PBE run on SmPdTl (P-62m) finished: density = 10.87 g/cm³, states at Fermi level = 0.90 per eV per atom
r2SCAN run on Ta4CAs2N (P-3m1) finished: density = 13.20 g/cm³, energy above competing phases = 176 meV/atom, cohesive energy = 6.90 eV/atom, states at Fermi level = 0.46 per eV per atom
r2SCAN run on Ba5PdTlPb (Fmmm) finished: density = 6.04 g/cm³, cohesive energy = 2.95 eV/atom
r²SCAN+U run on spinel LiTi2O4 (Fd-3m) finished: density = 3.69 g/cm³, energy above competing phases = 0 meV/atom, states at Fermi level = 0.04 per eV per atom
r²SCAN+U run on LiTiVO4 (Cmc21) finished: density = 3.99 g/cm³, energy above competing phases = 13 meV/atom
r2SCAN run on Nb4Tc3Si (P4mm) finished: density = 9.07 g/cm³, energy above competing phases = 205 meV/atom, cohesive energy = 6.47 eV/atom, states at Fermi level = 0.73 per eV per atom
r2SCAN run on BeGeN2 (Pna21) finished: density = 4.86 g/cm³, cohesive energy = 5.04 eV/atom
r²SCAN+rVV10 run on LaRhAs (I41md) finished: density = 8.05 g/cm³, energy above competing phases = -2 meV/atom, cohesive energy = 5.65 eV/atom, states at Fermi level = 0.49 per eV per atom
r²SCAN+rVV10 run on CsLuF4 (P4/mbm) finished: density = 5.53 g/cm³, cohesive energy = 5.42 eV/atom
r²SCAN+rVV10 run on TlCdI3 (R3c) finished: density = 5.98 g/cm³, energy above competing phases = 72 meV/atom, cohesive energy = 2.26 eV/atom
r2SCAN run on Rb3PdF5 (P4/mbm) finished: density = 4.31 g/cm³, energy above competing phases = 8 meV/atom, cohesive energy = 3.67 eV/atom
PBE run on LiLaSiS4 (Ama2) finished: density = 3.23 g/cm³, energy above competing phases = -24 meV/atom, cohesive energy = 4.67 eV/atom
r²SCAN+U run on Ni5W2O12 (P-31m) finished: density = 7.11 g/cm³
r2SCAN run on LiLa2TaO6 (R-3) finished: density = 7.36 g/cm³, energy above competing phases = 22 meV/atom, cohesive energy = 6.82 eV/atom
r²SCAN+rVV10 run on Mn2CrF6 (P21) finished: density = 3.98 g/cm³, energy above competing phases = 32 meV/atom, cohesive energy = 4.61 eV/atom
r2SCAN run on ScNi2P2 (I4/mmm) finished: density = 5.77 g/cm³, energy above competing phases = 6 meV/atom, cohesive energy = 5.03 eV/atom, states at Fermi level = 0.28 per eV per atom